Simulation summary

HfSe3 (001) on top of ScNiSb (110) was studied in r2SCAN+rVV10, where its interfacial work of separation equals 1.02 J m-2, its shortest interatomic distance across the interface equals 2.40 angstrom and its interface dipole Δ equals 0.687 eV. Pm-3m VIr3(110) on Fm-3m HfN(100) was studied in r2SCAN+rVV10, where its interfacial work of separation equals 3.78 J m-2, its shortest interatomic distance across the interface equals 2.16 angstrom and its ΔΦ (VIr3 relative to HfN) equals 2.63 eV. Within r2SCAN+rVV10, Ti8C5 (0001) on top of Cr2AlC (0001) is found to have an interfacial work of separation of 5.85 J m-2, a shortest interatomic distance across the interface of 1.89 angstrom and a ΔΦ (Ti8C5 relative to Cr2AlC) of 0.589 eV. Fm-3m Au(111) on I41/a ZrGeO4(001) was studied in r2SCAN+rVV10 (remark: this method failed a lab check: work of separation), where its interfacial work of separation equals 0.551 J m-2. PtCoO2 (0001) on top of In2Ge2O7 (110), lattice match 2 was studied in r2SCAN+rVV10 (remark: this method failed a lab check: work of separation), where its interfacial work of separation equals 2.95 J m-2. ZnAl2O4 (110) on top of cubic PbTiO3 (110), lattice match 2 was studied in r2SCAN+rVV10, where its interfacial work of separation equals 3.02 J m-2, its shortest interatomic distance across the interface equals 1.84 angstrom and its interface dipole Δ equals 1.25 eV. Within r2SCAN+rVV10, Ir3Si (110) on top of Bi2Se3O10 (100) (remark: this method failed a lab check: work of separation) is found to have an interfacial work of separation of 1.47 J m-2. Within r2SCAN+rVV10, P41212 TeO2(101) on P42/mnm MnF2(101) is found to have an interfacial work of separation of 0.588 J m-2, a shortest interatomic distance across the interface of 2.16 angstrom and an interface dipole Δ of -0.871 eV. Within r2SCAN+rVV10, AlGaAs2 (100) [zincblende (110)] on top of Ca3SnO (110) is found to have an interfacial work of separation of 0.939 J m-2, a shortest interatomic distance across the interface of 2.70 angstrom and an interface dipole Δ of 2.04 eV. Within r2SCAN+rVV10, bcc W (111) on top of Ti5Si3 (0001) is found to have an interfacial work of separation of 5.80 J m-2, a shortest interatomic distance across the interface of 2.52 angstrom and a ΔΦ (W relative to Ti5Si3) of 1.41 eV. Within r2SCAN+rVV10, Sc2C (0001) on top of hexagonal NbN (10-10) is found to have an interfacial work of separation of 3.67 J m-2, a shortest interatomic distance across the interface of 2.14 angstrom and a ΔΦ (Sc2C relative to NbN) of -1.39 eV. Within r2SCAN+rVV10, Cu2HgSiTe4 (001) on top of Xe (100) is found to have an interfacial work of separation of 0.190 J m-2, a shortest interatomic distance across the interface of 3.84 angstrom and an interface dipole Δ of 0.235 eV.